DFT results

compound	system	theory	remark	result
loss of one Cl atom from adsorbed SiH2Cl2 to the surface, forming SiH2Cl* and Cl*, on Si-terminated TiSi2 (C54) (111)	-	rev-vdW-DF2	this method missed its lab check; only an estimate, as no saddle converged	activation energy (E_a) relative to the adsorbed reactant state 0.13 eV; E_a,app (from the gas-phase reactant) -0.33 eV
reaction RuCp2* → Ru(Cp)* + (Cp)* on Ru(0001) precovered with 7.5 H per nm²	A = 1.59 nm²	r²SCAN+rVV10//rev-vdW-DF2	the same calculation in rev-vdW-DF2 missed its lab check on clean surfaces' barriers; DFT didn't follow the whole path	activation energy (E_a) relative to the adsorbed reactant state 1.50 eV; E_a,app (from the gas-phase reactant) 0.13 eV
CHCHCCHCHC* → CHCCHCHC* + CH* on Co(0001)	-	r²SCAN+rVV10//rev-vdW-DF2	the same calculation in rev-vdW-DF2 missed its lab check; its magnetic state may differ from rev-vdW-DF2's	activation energy (E_a) relative to the adsorbed reactant state 1.07 eV
the reaction CHC* → C2* + H* on Rh(111)	-	optB88-vdW//rev-vdW-DF2	the same calculation in rev-vdW-DF2 missed its lab check	activation energy (E_a) relative to the adsorbed reactant state 1.36 eV
the reaction AlHBr2* → AlBr2* + H* on Al/Sc-terminated Al3Sc(111)	-	rev-vdW-DF2	this method missed its lab check	activation energy (E_a) relative to the adsorbed reactant state 0.17 eV; E_a,app (from the gas-phase reactant) -1.75 eV
H transfer from adsorbed cyclo[C(CH2CH3)(SiH)CHCHCHCH] to the Si-terminated IrSi(011) surface (indexed with b < a < c) to form adsorbed cyclo[C(CH2CH3)(Si)CHCHCHCH]	-	optB88-vdW//rev-vdW-DF2	the same calculation in rev-vdW-DF2 missed its lab check	activation energy (E_a) relative to the adsorbed reactant state 0.24 eV
fragmentation of adsorbed SiBrN(CH3)2 into N(CH3)2 and SiBr adspecies on Si-terminated NbSi2(10-12)	-	RPBE//rev-vdW-DF2	-	activation energy (E_a) relative to the adsorbed reactant state 0.33 eV
surface reaction NO_ad → N_ad + O_ad on the Ni termination of δ-Ni2Si(100) (unit cell with b < a < c)	-	RPBE//rev-vdW-DF2	-	activation energy (E_a) relative to the adsorbed reactant state 1.37 eV